Simulation summary

Q: What does r2SCAN molecular dynamics give for the recoil ejection of TiCl from the surface of (100) surface of TiN, initially bare, with 8.4 chlorine atoms added per square nanometer (single trajectory, recoil energy 10.87 eV, whole TiCl group kicked along the outward surface normal, 5 Ti–N bonds to the surface, group's Ti atom 2.21 Å below the topmost atom, 0.71 nm² cell, 0 K)?
A: The restoring force on the TiCl group at t = 224.99 fs is 0.28 eV/Å.

Q: What does r2SCAN on r2SCAN+rVV10 geometries give for the reaction Si-H + HCl → Si-Cl + H2 of one molecule with one Si-H bond in Si52N56H16 supercell representing Si-rich amorphous SiN:H with 13 at% H (at one 1.5 Å bond picked for a low transition state and for a low product, with the attacked Si bonded to 1 H, 2 N and 1 Si, and the leaving H to 1 Si) (remark: the same calculation in r2SCAN+rVV10 missed its lab check on reaction energies; the glass is a bond-switching model)?
A: The E(reacted glass) + E(gas-phase by-product) − E(pristine glass) − E(gas-phase reactant) is -1.09 eV.

Task: estimate the r2SCAN-D4//rev-vdW-DF2 result for solid Mg(C7H19Si2)2(C4H10O) (C7H19Si2 has SMILES C[Si](C)(C)[CH-][Si](C)(C)C, C4H10O has SMILES CCOCC) (molecular crystal, space group C2221, 2 formula units per primitive cell) (remark: the same calculation in rev-vdW-DF2 missed its lab check on differences between like compounds).
Answer: sublimation energy excluding zero-point and thermal contributions 137.2 kJ mol⁻¹, Δ_subH at 298 K (approximated by static Δ_subE − 2RT) 132.3 kJ mol⁻¹ and D4 dispersion contribution to the static sublimation energy 89.0 kJ mol⁻¹

Q: What does ωB97M-V/SMD//B3LYP-D4 give for the aqueous cleavage of the Zr-O bond of Zr(OH)3-OZr(OH)3 (a cluster model of ZrO2) by water (helped by NH3) (3 further explicit waters, etchant at 1 mol/L, hydrolysis) (remark: this method missed its lab check; the change with temperature is unreliable; rough, as its top isn't a saddle; the metal has fewer neighbors than in many solids, so may react far more easily than its film; the metal may hold too few waters; ωB97M-V's barriers on metals are below measured ones; forms with a further bridge, which can be much lower, were left out)?
A: The base-10 logarithm of the per-bond Eyring rate in s⁻¹ at 80 °C and an etchant concentration of 1 mol L⁻¹ is 6.0.

Q: What does HSE06+D3(BJ)//r2SCAN+rVV10 give for Sb 2-atom cluster on dimerized Si(100)-(2×1) carrying a single H on every dimer atom (lowest total energy among the structures sampled, no cluster-surface reaction) (remark: the same calculation in r2SCAN+rVV10 missed its lab check; rests on an intact structure that is metastable against reacting with the surface)?
A: The energy gain per atom on clustering of isolated adatoms (positive if clustering is favourable) is 1.20 eV, the energy to remove one atom from the cluster as an isolated adatom is 2.40 eV and the Eb = (E_slab + n E_atom − E_cluster/slab)/n is 1.65 eV.

Q: What does HSE06//r2SCAN+rVV10 give for 4H-SiC(000-1), with one H on each top C atom, after replacing 6.1 H per nm² by Br (0.98 nm² cell) (remark: on the hexagonally stacked one of this polytype's two terraces; r2SCAN+rVV10 missed its lab check on level shifts)?
A: The vacuum-referenced VBM of the slab's upper half is -6.12 eV and the E_LUMO − E_vac for the upper half of the slab is -2.77 eV.

Task: estimate the rev-vdW-DF2 result for Al(N(CH3)2)3 adsorbed on Al-terminated θ-CuAl2(001) precovered with 15.9 Al per nm² (1.83 nm² surface supercell) (remark: an adsorbed state may be short-lived).
Answer: work function change upon adsorption, ΔΦ -0.60 eV and highest unscaled harmonic adsorbate frequency ω_max 3010 cm⁻¹

Q: What does HSE06 on r2SCAN geometries give for an O atom (bonded to 4 Ga at 1.90 to 2.13 Å) in amorphous In-Ga oxide (In:Ga = 1:5) (defect-free, quenched sample 5) (remark: such values missed their lab check; a learned potential made the glass)?
A: The ¹⁷O NMR quadrupolar coupling parameter C_Q is -2.88 MHz.

Task: estimate the HSE06+D3(BJ)//r2SCAN+rVV10 result for Zn_1/α-Al2O3(0001) (adatom on the bare support) (remark: the same calculation in r2SCAN+rVV10 missed its lab check on metal adatoms).
Answer: adsorption energy referenced to the isolated gas-phase atom (negative if bound) -0.356 eV

Q: What does PBEsol ΔSCF on r2SCAN+rVV10 geometries give for a Cl atom (bonded to Si; one of 3 alike) of intact adsorbed Si2Cl6 on bare monoclinic HfO2(-111) (coverage 0.76 per nm²) (remark: not checked against measurements; at best metastable, as a reacted form is lower)?
A: The Cl 2p3/2 XPS chemical shift referenced to the Cl atom bonded to Si in the free Si2Cl6 molecule is -1.69 eV.

Q: What does BEEF-vdW on rev-vdW-DF2 geometries give for an ordered monolayer of the carboxylic acid C7HF5O2 (R-COOH → RCOO* + H*, R = pentafluorophenyl, H* on a surface anion) on bare rutile SnO2(110) (1.86 molecules per nm², 2 per cell) (remark: not checked against measurements; sensitive to the slab's thickness)?
A: The grafting energy per molecule from the vapour onto the ungrafted surface (favourable when negative) is -2.50 eV.

Q: What does CCSD(T)//ωB97X-D3(BJ) give for the gas-phase abstraction MoBr4 + SiCl3 → MoBr3 + SiBrCl3 (remark: the same calculation in ωB97M-V missed its lab check on transition metals' reaction enthalpies)?
A: The ΔHr(T = 298 K) is -111.5 kJ mol⁻¹.